compound  space group  system  method  remark  result
Y4Sn3  I-43d  neutral Sn antisite on the Y site, calculated in a cell of 28 atoms  r2SCAN+SOC  -  D(E) averaged from about 0.4 eV below to about 0.4 eV above EF 0.368 states/eV per atom
LaAl3Si  I4mm  -  r2SCAN meta-GGA  -  D(E) averaged from about 0.4 eV below to about 0.4 eV above EF 0.423 states/eV per atom
L21 VNi2Al  -  Fe atom occupying a Ni lattice site, 1 in every 16 substituted  r2SCAN meta-GGA  doubtful  D(E) averaged from about 0.4 eV below to about 0.4 eV above EF 0.923 states/eV per atom; spin polarization near the Fermi level 1.45 %; total spin moment ms of the cell 3.25 μ_B; maximum site-projected spin moment 2.104 μ_B
Ta3W4N7  P-6m2  C atom occupying a N lattice site (site 4 of 4), with 4.76% carbon  HSE06 hybrid DFT  -  D(E) averaged from about 0.4 eV below to about 0.4 eV above EF 0.326 states/eV per atom
WRu12  Im-3  -  r2SCAN meta-GGA  -  D(E) averaged from about 0.4 eV below to about 0.4 eV above EF 1.083 states/eV per atom
MgNi2In  P4/mmm  -  optB88-vdW  -  D(E) averaged from about 0.4 eV below to about 0.4 eV above EF 0.541 states/eV per atom
Ta2NbCo2Cu  I4/mmm  -  BEEF-vdW  -  D(E) averaged from about 0.4 eV below to about 0.4 eV above EF 1.031 states/eV per atom
fcc Au  -  Mg on a lattice site, 1 in every 27 substituted  DFT-LDA  -  D(E) averaged from about 0.4 eV below to about 0.4 eV above EF 0.293 states/eV per atom
TaW5Mo3  P-1  neutral W antisite on the Mo site (site 4 of 4), calculated in a cell of 36 atoms  r2SCAN meta-GGA  -  D(E) averaged from about 0.4 eV below to about 0.4 eV above EF 0.411 states/eV per atom
Pt4S4Se3Te  P3m1  -  mTASK  -  D(E) averaged from about 0.4 eV below to about 0.4 eV above EF 0.131 states/eV per atom
Mn3Ge  P63/mmc  Sb atom occupying a Ge lattice site, 1 in every 6 substituted  r2SCAN meta-GGA  doubtful: the cell isn't fully relaxed  D(E) averaged from about 0.4 eV below to about 0.4 eV above EF 0.685 states/eV per atom; spin polarization near the Fermi level -24.68 %; total spin moment ms of the cell 60.56 μ_B; maximum site-projected spin moment 3.489 μ_B
L12 PtNi3  -  Cu atom occupying a Pt lattice site, 1 in every 8 substituted  DFT (PBEsol)  -  D(E) averaged from about 0.4 eV below to about 0.4 eV above EF 1.491 states/eV per atom; spin polarization near the Fermi level -50.17 %; total spin moment ms of the cell 17.46 μ_B; maximum site-projected spin moment 0.667 μ_B
LaCe2In2  Imm2  -  DFT (PBEsol)  -  D(E) averaged from about 0.4 eV below to about 0.4 eV above EF 2.669 states/eV per atom; spin polarization near the Fermi level 36.69 %; maximum site-projected spin moment 0.642 μ_B
Ru2NiAg  Cmmm  Cu substituting for Ag, 1 in 9  r2SCAN+rVV10  -  D(E) averaged from about 0.4 eV below to about 0.4 eV above EF 1.308 states/eV per atom
VMo5Ge2  P-4m2  neutral Ge-on-Mo antisite (next to 2 V), 32-atom cell  HSE06 hybrid DFT  -  D(E) averaged from about 0.4 eV below to about 0.4 eV above EF 0.423 states/eV per atom
4H-NbSe2  -  -  r2SCAN+D3(BJ)  -  D(E) averaged from about 0.4 eV below to about 0.4 eV above EF 0.710 states/eV per atom